Calculated properties

PET-MAD-S 1.6 (machine-learned potential) run on Ca2OsH6 (Fm-3m), (111) face, 4.1 Å thin film finished: surface energy per unit area = 0.6 J/m²
PET-OMat-S (machine-learned potential) run on NaY2ScS4 (C2/m), (010) face, 5.8 Å thin film finished: surface energy per unit area = 0.9 J/m²
PBEsol run on RhCuAl4 (I422), (100) face, 11.9 Å thin film (remark: doubtful: it includes the strain energy of another functional's geometry) finished: surface energy per unit area = 1.9 J/m²
PBEsol run on HfTa2Si6 (C222), (001) face, 19.9 Å thin film finished: surface energy per unit area = 2.6 J/m²
r2SCAN run on HfTiO4 (C2/m), (100) surface, 18.1 Å film (remark: doubtful: it includes the strain energy of another functional's geometry) finished: surface energy per unit area = 1.1 J/m²
WC run on Fe2Pt3Ni (P2/m), (001) face, 6.6 Å thin film (remark: doubtful: it includes the strain energy of another functional's geometry) finished: surface energy per unit area = 2.1 J/m²
r2SCAN run on YP (Fm-3m), (001) face, 16.8 Å thin film finished: surface energy per unit area = 0.8 J/m²
PBEsol run on CdZnS2 (P3m1), (11-20) surface, 5.9 Å film finished: surface energy per unit area = 0.4 J/m²